Calculated properties

We ran DFT (LDA) on a neutral Hf-on-Pt antisite in MgHfPtPd (F-43m) (32-atom cell, from the pure elements) (remark: doubtful: it includes the strain energy of another functional's geometry) and found that its formation enthalpy is 3.26 eV. We ran r2SCAN+SOC on the point defect Vac_Pt⁰ (site 2 of 2) in monoclinic Pt2Cu3Al4 intermetallic (P2/m, #10) (36-atom supercell, elemental reference states) (remark: doubtful: it includes the strain energy of another functional's geometry) and found that its formation enthalpy is 2.25 eV. When the point defect Vac_Ti⁰ in tetragonal TiCu3S4 (titanium copper sulfide) (I-42m, #121) (32-atom supercell, elemental reference states) is calculated with PET-OMat-S (machine-learned potential), the formation enthalpy is 5.58 eV. When the point defect Vac_Ga⁰ (site 6 of 6) in triclinic AsGa6P2Sb3 (P1, #1) (24-atom supercell, elemental reference states) is calculated with DFT-HSE06 (remark: doubtful: it includes the strain energy of another functional's geometry), the formation enthalpy is 3.06 eV. We ran DFT-PBEsol on a neutral N vacancy in Zr4N (Pm-3m) (40-atom cell, N-rich) and found that its formation enthalpy is 4.15 eV. We ran PET-OMat-S (machine-learned potential) on the point defect Vac_Y⁰ in rhombohedral La3Y3ScSe8 (lanthanum yttrium scandium selenide) (R-3m, #166) (30-atom supercell, elemental reference states) and found that its formation enthalpy is 1.83 eV. We ran PET-OMat-S (machine-learned potential) on the point defect Zr_Al⁰ in trigonal ZrRuAl intermetallic (P31m, #157) (27-atom supercell, elemental reference states) and found that its formation enthalpy is 0.97 eV. When a neutral Pd-on-Cu antisite (next to 8 Cu, 2 Pd and 2 Pt) in PtPdCu6 (P4/mmm) (32-atom cell, from the pure elements) is calculated with PET-OMat-S (machine-learned potential), the formation enthalpy is 0.08 eV. When the point defect S_i⁰ in monoclinic Cd2Cs2Po2S (C2/m, #12) (28-atom supercell, elemental reference states) is calculated with PBEsol+D3(BJ) (remark: doubtful: it includes the strain energy of another functional's geometry), the formation enthalpy is 0.45 eV. When the point defect Cu_Ga⁰ (8-fold site) in tetragonal Ir4CuGa3 intermetallic (I4/mmm, #139) (32-atom supercell, elemental reference states) is calculated with MS0 (remark: doubtful: it includes the strain energy of another functional's geometry), the formation enthalpy is 1.83 eV. When a neutral Al vacancy (site 2 of 3) in Ga2Al3BAs6 (Pm) (24-atom cell, from the pure elements) is calculated with DFT (LDA) (remark: doubtful: it includes the strain energy of another functional's geometry), the formation enthalpy is 3.38 eV. We ran OFR2 on the point defect Vac_Au⁰ (site 2 of 5) in tetragonal Au12AgZn3 intermetallic (P4/mmm, #123) (32-atom supercell, elemental reference states) (remark: doubtful: it includes the strain energy of another functional's geometry) and found that its formation enthalpy is 0.59 eV. When the point defect Vac_O⁰ (site 2 of 2) in orthorhombic Sr2CdO3 (strontium cadmium oxide) (Immm, #71) (30-atom supercell, elemental reference states) is calculated with DFT-PBEsol, the formation enthalpy is 4.43 eV. When the point defect Vac_Se⁰ (next to 1 Pd and 2 Pt) in a sheet of Pt3PdSe8 (platinum palladium selenide) (48-atom supercell, elemental reference states) is calculated with PET-OMat-S (machine-learned potential), the formation enthalpy is 1.54 eV. We ran r2SCAN+rVV10 on the point defect Ni_Cr⁰ in tetragonal CrNi2 intermetallic (I4/mmm, #139) (nickel-rich, 27 atoms/cell) (remark: doubtful: it includes the strain energy of another functional's geometry) and found that its formation enthalpy is 0.41 eV. When a neutral Pd vacancy in Zr2PdSi2 (Immm) (35-atom cell, from the pure elements) is calculated with DFT-r2SCAN, the formation enthalpy is 2.66 eV. When the point defect Vac_Nb⁰ (site 4 of 7) in orthorhombic ordered Ta0.0625Nb0.9375 (Cmmm, #65) (niobium-rich, 32 atoms/cell) is calculated with DFT-HSE06 (remark: doubtful: it includes the strain energy of another functional's geometry), the formation enthalpy is 3.11 eV. We ran DFT-r2SCAN on the point defect F_i⁰ in tetragonal Sc2IrO6 (scandium iridium oxide) (P42/mnm, #136) (36-atom supercell, elemental reference states) and found that its formation enthalpy is -0.77 eV. When the point defect H_i⁰ in orthorhombic VNbO4 (vanadium niobium oxide) (Pmma, #51) (24-atom supercell, elemental reference states) is calculated with DFT-PBEsol, the formation enthalpy is 1.02 eV. We ran DFT-PBEsol on the point defect Vac_In⁰ (site 1 of 3) in tetragonal RhIn6 intermetallic (P4/mmm, #123) (rhodium-rich, 28 atoms/cell) and found that its formation enthalpy is 0.03 eV. We ran SCAN+rVV10 on a neutral Cu-on-Rh antisite in ScRhCuSi2 (I-4m2) (25-atom cell, from the pure elements) (remark: doubtful: it includes the strain energy of another functional's geometry) and found that its formation enthalpy is 1.19 eV. We ran rVV10 on a neutral N interstitial in Ti3VTe8 (R-3m) (24-atom cell, from the pure elements) and found that its formation enthalpy is 0.16 eV. When the point defect Vac_Se⁰ (next to 1 In) in trigonal YInSe3 (yttrium indium selenide) (P3m1, #156) (35-atom supercell, elemental reference states) is calculated with rVV10, the formation enthalpy is 1.81 eV. When the point defect S_Se⁰ (site 3 of 3) in monoclinic PtSSe3Zr (Pm, #6) (24-atom supercell, elemental reference states) is calculated with DFT (LDA) (remark: doubtful: it includes the strain energy of another functional's geometry), the formation enthalpy is -0.58 eV. We ran DFT-HSE06 on the point defect Vac_C⁰ (next to 2 Si) in monoclinic ordered Sn0.5Si3.5C (Cm, #8) (30-atom supercell, elemental reference states) (remark: doubtful: it includes the strain energy of another functional's geometry) and found that its formation enthalpy is 1.62 eV. When the point defect Vac_O⁰ in rhombohedral La3O3Se (R-3, #148) (28-atom supercell, elemental reference states) is calculated with DFT-HSE06 (remark: doubtful: it includes the strain energy of another functional's geometry), the formation enthalpy is 6.24 eV. We ran DFT-PBEsol on the point defect Vac_Zn⁰ (next to 3 S and 1 Se) in rhombohedral CdS2SeZn2 (R3m, #160) (24-atom supercell, elemental reference states) and found that its formation enthalpy is 3.32 eV. We ran SOGGA on the point defect Vac_Ag⁰ (next to 2 Ag, 4 Cu, 2 Ni and 4 Sn) in monoclinic Ag2Cu3NiSn2 intermetallic (Pm, #6) (32-atom supercell, elemental reference states) (remark: doubtful: it includes the strain energy of another functional's geometry) and found that its formation enthalpy is 0.72 eV. When the point defect Ni_Zr⁰ in monoclinic ZrNbNiP (zirconium niobium nickel phosphide) (P21/m, #11) (32-atom supercell, elemental reference states) is calculated with MACE-MPA-0 (machine-learned potential), the formation enthalpy is 2.28 eV. We ran SG4 on the point defect Vac_Na⁰ in rhombohedral KNaHg2Br6 (potassium sodium mercury bromide) (R-3, #148) (40-atom supercell, elemental reference states) and found that its formation enthalpy is 4.01 eV. We ran DFT-PBEsol on the point defect F_i⁰ in Ge2InNaO6 pyroxene (40-atom supercell, elemental reference states) and found that its formation enthalpy is 0.22 eV. When a neutral P vacancy in RbMnP (P4/nmm) (24-atom cell, from the pure elements) is calculated with DFT-PBEsol (remark: doubtful: the run may have ended in a false, metastable or unconverged electronic or spin state), the formation enthalpy is 3.79 eV.